rev-vdW-DF2 run on As in place of one Al atom in the top plane of the Al-terminated NiAl(100) surface (remark: metastable, as the impurity lies lower away from the site) finished: h_As above the clean-surface top atomic plane = 0.16 Å, distance of As from the ideal lattice position = 0.16 Å, minimum As–Ni interatomic distance = 2.52 Å, minimum As–Al interatomic distance = 2.91 Å, QTAIM charge of As = -0.45 e, greatest distance moved by a host atom = 0.04 Å